{"compound": "pair of neutral N and Ge atoms in vacuum", "system": "lowest electronic state found, relative to the separate atoms", "method": "scalar-relativistic CCSD(T)", "remark": "not checked against measurements", "interaction energy at a separation of 0.4 Å [eV]": 889.0, "interaction energy at a separation of 0.45 Å [eV]": 626.9, "interaction energy at a separation of 0.5 Å [eV]": 452.3, "interaction energy at a separation of 0.6 Å [eV]": 250.9, "interaction energy at a separation of 0.7 Å [eV]": 148.8, "interaction energy at a separation of 0.8 Å [eV]": 90.91}
{"compound": "pair of neutral Sc and Co atoms in vacuum", "system": "lowest electronic state found, relative to the separate atoms", "method": "scalar-relativistic LDA", "remark": "not checked against measurements", "interaction energy at a separation of 0.5 Å [eV]": 1038.5, "interaction energy at a separation of 0.6 Å [eV]": 529.1, "interaction energy at a separation of 0.7 Å [eV]": 278.9, "interaction energy at a separation of 0.8 Å [eV]": 153.9, "interaction energy at a separation of 0.9 Å [eV]": 87.42, "interaction energy at a separation of 1 Å [eV]": 49.03}
{"compound": "pair of neutral S and Ti atoms in vacuum", "system": "lowest electronic state found, relative to the separate atoms", "method": "scalar-relativistic PBE0", "remark": "not checked against measurements", "interaction energy at a separation of 1 Å [eV]": 69.60, "interaction energy at a separation of 1.1 Å [eV]": 44.02, "interaction energy at a separation of 1.2 Å [eV]": 28.18, "interaction energy at a separation of 1.3 Å [eV]": 17.15, "interaction energy at a separation of 1.4 Å [eV]": 9.223, "interaction energy at a separation of 1.5 Å [eV]": 3.936}
{"compound": "pair of neutral N and Co atoms in vacuum", "system": "lowest electronic state found, relative to the separate atoms", "method": "scalar-relativistic r²SCAN", "remark": "not checked against measurements; r2SCAN's free Co atom has a configuration that isn't the lowest in CCSD(T)", "interaction energy at a separation of 1.2 Å [eV]": 1.979, "interaction energy at a separation of 1.3 Å [eV]": -0.722, "interaction energy at a separation of 1.4 Å [eV]": -2.305}
{"compound": "pair of neutral As and Pd atoms in vacuum", "system": "lowest electronic state found, relative to the separate atoms", "method": "scalar-relativistic ωB97M-V", "remark": "not checked against measurements", "interaction energy at a separation of 2.2 Å [eV]": -1.493}
{"compound": "pair of neutral N and Rb atoms in vacuum", "system": "lowest electronic state found, relative to the separate atoms", "method": "scalar-relativistic ωB97M-V", "remark": "not checked against measurements", "interaction energy at a separation of 0.45 Å [eV]": 764.5, "interaction energy at a separation of 0.5 Å [eV]": 568.3, "interaction energy at a separation of 0.6 Å [eV]": 333.4, "interaction energy at a separation of 0.7 Å [eV]": 202.6, "interaction energy at a separation of 0.8 Å [eV]": 122.0, "interaction energy at a separation of 0.9 Å [eV]": 72.61}
{"compound": "pair of neutral Hf and Au atoms in vacuum", "system": "lowest electronic state found, relative to the separate atoms", "method": "scalar-relativistic Hartree-Fock", "remark": "not checked against measurements", "interaction energy at a separation of 1 Å [eV]": 299.7}
{"compound": "pair of neutral Ge and I atoms in vacuum", "system": "lowest electronic state found, relative to the separate atoms", "method": "scalar-relativistic MP2", "remark": "not checked against measurements", "interaction energy at a separation of 1.4 Å [eV]": 35.74, "interaction energy at a separation of 1.5 Å [eV]": 23.19, "interaction energy at a separation of 1.6 Å [eV]": 14.49, "interaction energy at a separation of 1.8 Å [eV]": 4.339, "interaction energy at a separation of 2 Å [eV]": -0.366, "interaction energy at a separation of 2.2 Å [eV]": -2.369}
{"compound": "an isolated pair of neutral N and Au atoms", "system": "lowest electronic state found, relative to the separate atoms", "method": "scalar-relativistic LDA", "remark": "not checked against measurements", "interaction energy at a separation of 0.5 Å [eV]": 852.6, "interaction energy at a separation of 0.6 Å [eV]": 468.0, "interaction energy at a separation of 0.7 Å [eV]": 261.4, "interaction energy at a separation of 0.8 Å [eV]": 149.3, "interaction energy at a separation of 0.9 Å [eV]": 86.75, "interaction energy at a separation of 1 Å [eV]": 50.31}
{"compound": "an isolated pair of neutral K and Os atoms", "system": "lowest electronic state found, relative to the separate atoms", "method": "scalar-relativistic PBE0", "remark": "not checked against measurements; lacks spin-orbit coupling, which matters here", "interaction energy at a separation of 1 Å [eV]": 140.7, "interaction energy at a separation of 1.1 Å [eV]": 88.97, "interaction energy at a separation of 1.2 Å [eV]": 57.12, "interaction energy at a separation of 1.3 Å [eV]": 36.87, "interaction energy at a separation of 1.4 Å [eV]": 23.70, "interaction energy at a separation of 1.5 Å [eV]": 14.82}
{"compound": "pair of neutral Pd and Re atoms in vacuum", "system": "lowest electronic state found, relative to the separate atoms", "method": "scalar-relativistic ωB97M-V", "remark": "not checked against measurements; lacks spin-orbit coupling, which matters here", "interaction energy at a separation of 1.1 Å [eV]": 149.6, "interaction energy at a separation of 1.2 Å [eV]": 92.06, "interaction energy at a separation of 1.3 Å [eV]": 56.74, "interaction energy at a separation of 1.4 Å [eV]": 35.01, "interaction energy at a separation of 1.5 Å [eV]": 21.71, "interaction energy at a separation of 1.6 Å [eV]": 13.65}
{"compound": "pair of neutral Mg and Hf atoms in vacuum", "system": "lowest electronic state found, relative to the separate atoms", "method": "scalar-relativistic Hartree-Fock", "remark": "not checked against measurements", "interaction energy at a separation of 0.25 Å [eV]": 8231.4, "interaction energy at a separation of 0.3 Å [eV]": 5235.2, "interaction energy at a separation of 0.35 Å [eV]": 3472.5, "interaction energy at a separation of 0.4 Å [eV]": 2404.7, "interaction energy at a separation of 0.45 Å [eV]": 1718.9, "interaction energy at a separation of 0.5 Å [eV]": 1251.0}
{"compound": "an isolated pair of neutral Rh and Cd atoms", "system": "lowest electronic state found, relative to the separate atoms", "method": "scalar-relativistic Hartree-Fock", "remark": "not checked against measurements", "interaction energy at a separation of 0.8 Å [eV]": 593.5, "interaction energy at a separation of 0.9 Å [eV]": 363.8, "interaction energy at a separation of 1 Å [eV]": 234.2, "interaction energy at a separation of 1.1 Å [eV]": 153.7, "interaction energy at a separation of 1.2 Å [eV]": 102.5, "interaction energy at a separation of 1.3 Å [eV]": 68.80}
{"compound": "pair of neutral N and Pt atoms in vacuum", "system": "lowest electronic state found, relative to the separate atoms", "method": "scalar-relativistic MP2", "remark": "not checked against measurements; lacks spin-orbit coupling, which matters here", "interaction energy at a separation of 1.4 Å [eV]": -1.472, "interaction energy at a separation of 1.5 Å [eV]": -3.298}
{"compound": "pair of neutral Fe and Re atoms in vacuum", "system": "lowest electronic state found, relative to the separate atoms", "method": "scalar-relativistic Hartree-Fock", "remark": "not checked against measurements; lacks spin-orbit coupling, which matters here", "interaction energy at a separation of 1.6 Å [eV]": 13.23, "interaction energy at a separation of 1.8 Å [eV]": 7.349, "interaction energy at a separation of 2 Å [eV]": 4.206}
{"compound": "pair of neutral Cl and Cd atoms in vacuum", "system": "lowest electronic state found, relative to the separate atoms", "method": "scalar-relativistic CCSD(T)", "remark": "not checked against measurements; the basis may hold a barely bound electron too tightly", "interaction energy at a separation of 0.45 Å [eV]": 2002.0}
{"compound": "an isolated pair of neutral Zr and Lu atoms", "system": "lowest electronic state found, relative to the separate atoms", "method": "scalar-relativistic ωB97M-V", "remark": "not checked against measurements", "interaction energy at a separation of 2.4 Å [eV]": -0.832}
{"compound": "an isolated pair of neutral Cr and Cu atoms", "system": "lowest electronic state found, relative to the separate atoms", "method": "scalar-relativistic MP2", "remark": "not checked against measurements", "interaction energy at a separation of 1.5 Å [eV]": 7.124, "interaction energy at a separation of 1.8 Å [eV]": 1.118, "interaction energy at a separation of 2 Å [eV]": -0.484, "interaction energy at a separation of 2.2 Å [eV]": -1.126}
{"compound": "an isolated pair of neutral Mg and I atoms", "system": "lowest electronic state found, relative to the separate atoms", "method": "scalar-relativistic CCSD(T)", "remark": "not checked against measurements", "interaction energy at a separation of 0.5 Å [eV]": 1217.2, "interaction energy at a separation of 0.6 Å [eV]": 719.2, "interaction energy at a separation of 0.7 Å [eV]": 448.2, "interaction energy at a separation of 0.8 Å [eV]": 277.1, "interaction energy at a separation of 0.9 Å [eV]": 173.5, "interaction energy at a separation of 1 Å [eV]": 112.1}
{"compound": "pair of neutral Si and Cs atoms in vacuum", "system": "lowest electronic state found, relative to the separate atoms", "method": "scalar-relativistic PBE0", "remark": "not checked against measurements", "interaction energy at a separation of 2 Å [eV]": 3.336, "interaction energy at a separation of 2.2 Å [eV]": 1.183, "interaction energy at a separation of 2.4 Å [eV]": 0.139, "interaction energy at a separation of 2.6 Å [eV]": -0.857, "interaction energy at a separation of 2.8 Å [eV]": -1.432}
{"compound": "isolated neutral Zr–Zr atom pair", "system": "lowest electronic state found, relative to the separate atoms", "method": "scalar-relativistic PBE0", "remark": "not checked against measurements; the basis may hold a barely bound electron too tightly", "interaction energy at a separation of 0.35 Å [eV]": 6588.7}
{"compound": "pair of neutral Mn and Rb atoms in vacuum", "system": "lowest electronic state found, relative to the separate atoms", "method": "scalar-relativistic MP2", "remark": "not checked against measurements", "interaction energy at a separation of 1.4 Å [eV]": 21.40, "interaction energy at a separation of 1.8 Å [eV]": 6.104, "interaction energy at a separation of 2.6 Å [eV]": 1.359, "interaction energy at a separation of 2.8 Å [eV]": 0.791, "interaction energy at a separation of 3 Å [eV]": 0.414, "interaction energy at a separation of 3.25 Å [eV]": 0.139}
{"compound": "pair of neutral C and K atoms in vacuum", "system": "lowest electronic state found, relative to the separate atoms", "method": "scalar-relativistic LDA", "remark": "not checked against measurements", "interaction energy at a separation of 1.4 Å [eV]": 3.527, "interaction energy at a separation of 1.5 Å [eV]": 2.094, "interaction energy at a separation of 1.6 Å [eV]": 1.090, "interaction energy at a separation of 1.8 Å [eV]": -0.515, "interaction energy at a separation of 2 Å [eV]": -1.843, "interaction energy at a separation of 2.2 Å [eV]": -2.472}
{"compound": "pair of neutral Ag and Au atoms in vacuum", "system": "lowest electronic state found, relative to the separate atoms", "method": "scalar-relativistic Hartree-Fock", "remark": "not checked against measurements", "interaction energy at a separation of 0.9 Å [eV]": 467.7, "interaction energy at a separation of 1 Å [eV]": 297.9, "interaction energy at a separation of 1.1 Å [eV]": 193.4, "interaction energy at a separation of 1.2 Å [eV]": 127.1, "interaction energy at a separation of 1.3 Å [eV]": 84.35, "interaction energy at a separation of 1.4 Å [eV]": 56.45}